| Crystal | Space group | Case | Method | Remark | Result |
|---|---|---|---|---|---|
| NbTi2Hf2N5 | R3m | - | DFT-r2SCAN | - | lattice parameter along the a axis 3.117 Å; lattice constant c 37.90 Å |
| GeSi15 | Cm | neutral Si vacancy (site 8 of 15), 48-atom cell | DFT-r2SCAN | - | average outward displacement of the defect's nearest neighbors -0.152 Å; maximum atomic displacement in the host lattice 0.554 Å |
| (11-20)-oriented NbTaC2 surface | R-3m | 9.5 Å thick film | DFT-PBE | - | N(E) within ~0.2 eV of E_F 0.387 states/eV per atom |
| Ge2InSbTe5 | P3m1 | I substituting for Te (site 3 of 5), 1 in 20 | DFT (LDA) | - | N(E) within ~0.4 eV of E_F 0.318 states/eV per atom |
| MoTaS2Se2 | P-6m2 | - | rev-vdW-DF2 | - | N(E) within ~0.4 eV of E_F 0.468 states/eV per atom |
| Si3C2Ge | Imm2 | - | DFT-PBEsol | - | lattice parameter along the a axis 3.201 Å; unit cell dimension b 10.16 Å; lattice constant c 4.831 Å; theoretical density 3.823 g/cm³; mean NN distance 1.988 Å; shortest interatomic contact 1.913 Å |
| MgCd3O4 | Amm2 | - | DFT-PBEsol | - | calculated bandgap energy 0.3 eV |
| BiAsSb2S6 | Cm | - | PET-OMat-S+D3(BJ) (machine-learned potential) | - | Hill-averaged shear modulus G_H 11.55 GPa; Hill-averaged Young's modulus 29.89 GPa; maximum zone-centre vibrational frequency of the computational cell 335.6 cm⁻¹; BiSbS3–AsSbS3 mixing energy (C2/m endmembers as reference) 4.786 meV per atom; ν_VRH 0.294 |
| TaSiC2 | P3m1 | In substituting for Ta (site 1 of 2), under +1.5% of biaxial strain in the (0001) plane (on the ordered crystal's own axes), 1 in 8 | DFT-PBEsol | doubtful: the average over energy may be far from the value at the Fermi level itself, and can even change the other way | N(E) within ~0.4 eV of E_F 0.228 states/eV per atom |
| LuGaO3 | R3c | - | DFT-PBE | doubtful | directionally averaged hole effective mass (harmonic mean) 2.741 m_0 |
| Hg2SiO4 | Fddd | sheet, 2 layers | DFT-HSE06 | - | calculated bandgap energy 4.2 eV |
| NiMoSi | F-43m | - | PET-OMat-S (machine-learned potential) | - | average volume per atom 15 Å³ per atom |